formula, symmetry, case, functional, result
Ba6PN2F3, C2/m, -, r2SCAN+rVV10, hole eff. mass (a direction) 3.5 m_0; hole effective mass along b 7.5 m_0; effective mass of holes along c* 17 m_0
FeTa2Se5, Cmcm, -, r2SCAN+rVV10, Fe 3d orbital occupancy per atom 6.7; occupied Fe 3d band centre relative to EF -2.59 eV; Ta 5d orbital occupancy per atom 3.8; Se 4p orbital occupancy per atom 4.4; occupied Se 4p band centre relative to EF -3.43 eV
Ta4Nb3V, P4/mmm, -, DFT (r2SCAN), orbital-resolved DOS at EF for Ta 5d (eV⁻¹ per Ta atom) 0.96; orbital-resolved DOS at EF for Nb 4d (eV⁻¹ per Nb atom) 1.07; orbital-resolved DOS at EF for V 3d (eV⁻¹ per V atom) 1.02
CoO2, C2/m, -, r2SCAN+U shifted to the HSE06 gap, "n (λ = 589 nm, E at 4° to c) 3.30; index of refraction for b-polarized light (589 nm) 3.45; 589 nm index of refraction with vibration direction approximately normal to (100) 3.64"
RaMn2O4, P21/m, -, r2SCAN+U, electron effective mass along a 0.81 m_0
Ag3In2Sn, Cmcm, -, DFT (r2SCAN), imaginary dielectric function ε2 (interband only) at 3 eV 8.1; imaginary dielectric function ε2 (interband only) at 5 eV 3.0
Zr4Al3C6, P63/mmc, -, DFT (r2SCAN), reflectance at a wavelength of 450 nm 38 %; reflectance at a wavelength of 550 nm 41 %; reflectance at a wavelength of 633 nm 33 %; reflectance at a wavelength of 650 nm 31 %
Sr2CuN, Cmcm, -, DFT (r2SCAN), magnitude of the N quadrupole coupling constant 0.292 MHz; position of the highest-frequency peak in the nitrogen NQR spectrum 0.241 MHz
YScOSe2, P4/nmm, -, DFT (r2SCAN), EFG Vzz (Y) 7.30 ×10²¹ V/m²; (Vxx − Vyy)/Vzz at the Y site 0.00; EFG Vzz (Sc) -4.34 ×10²¹ V/m²; (Vxx − Vyy)/Vzz at the Sc site 0.00; magnitude of the Sc quadrupole coupling constant 23.1 MHz; position of the highest-frequency peak in the scandium NQR spectrum 4.95 MHz
Ti2PdPtAl2, P-6m2, -, DFT (r2SCAN), magnetic moment per atom 0.00 μ_B/atom
BaGeSi, Pmmm, -, DFT (r2SCAN), volume-normalised absorption cross-section of a small spherical particle in water over 400–700 nm 11 μm²/μm³; volume-normalised absorption cross-section of a small spherical particle in water over 700–1350 nm 11 μm²/μm³
Ba2GaTaO6, Fm-3m, -, r2SCAN shifted to the HSE06 gap, "refractive index n (λ → ∞) 2.06; ion-clamped dielectric constant 4.26; refractive index at a wavelength of 589 nm 2.10; Abbe value 39; E_onset (direct absorption, α = 1/μm) 5.68 eV; theoretical absorption edge offset above Eg 0.15 eV"
Ra2CaReO6, Fm-3m, -, DFT (r2SCAN), absolute value of the spin moment μS at the Re site (SOC included) 0.44 μ_B; net spin magnetisation including spin-orbit coupling 0.96 μB per formula unit
GaZrSbO6, P42nm, -, DFT (r2SCAN), basal-plane hole effective mass 1.7 m_0; hole effective mass along [001] 2.0 m_0
C10H11CdNO8, P-1, -, r2SCAN+rVV10, heat of formation -0.66 eV/atom
KEuCu2Te4, P4mm, 151Eu nuclear gamma resonance (NGR) spectrum, r2SCAN+rVV10, Eu isomer shift relative to EuF3 -11.1 mm/s; signed quadrupole coupling constant (QCC) of Eu 0.80 mm/s; EFG Vzz (Eu) 0.64 ×10²¹ V/m²; (Vxx − Vyy)/Vzz at the Eu site 0.00
Mg2Pt3Zn4, C2/m, -, DFT (r2SCAN), DOS(EF) 0.29 per eV per atom
MgAg3Au2, Cmmm, -, DFT (r2SCAN), mean Mg Bader volume 5.8 Å3; mean Ag Bader volume 18.2 Å3; mean Au Bader volume 21.9 Å3
velikite (Cu2HgSnS4), -, -, DFT (r2SCAN), orbital-resolved DOS at EF for Cu 3d (eV⁻¹ per Cu atom) 0.006; orbital-resolved DOS at EF for Hg 5d (eV⁻¹ per Hg atom) 0.00; orbital-resolved DOS at EF for Sn 5s (eV⁻¹ per Sn atom) 0.00; orbital-resolved DOS at EF for Sn 5p (eV⁻¹ per Sn atom) 0.00; orbital-resolved DOS at EF for S 3p (eV⁻¹ per S atom) 0.003
Cu3CrS4, I-42m, -, DFT (r2SCAN), DOS(EF) 0.45 per eV per atom
braggite (PdPt3S4), -, -, DFT (r2SCAN), average electron effective mass 0.71 m_0
PtSBr2, P-1, -, r2SCAN+rVV10, electron density-of-states effective mass 1.8 m_0; NC (300 K) 6e+19 cm^-3; energy offset of the second conduction band from the first 0.16 eV; hole mass 1.5 m_0; density of states effective mass of holes 2.8 m_0; effective density of states for holes at T = 300 K 1.2e+20 cm^-3
Mn3Ga2Cr12Se24, I-4m2, -, DFT (r2SCAN), Mn 3d orbital occupancy per atom 5.3; DOS-weighted average of E − E_VBM over occupied Mn 3d states -3.43 eV; Ga 4s orbital occupancy per atom 1.1; DOS-weighted average of E − E_VBM over occupied Ga 4s states -7.76 eV; Ga 4p orbital occupancy per atom 1.7; Cr 3d orbital occupancy per atom 4.7
TiNbPd2, P4/mmm, -, DFT (r2SCAN), fractional change in magnetic moment per fractional change in volume 1.08; bulk modulus B 185 GPa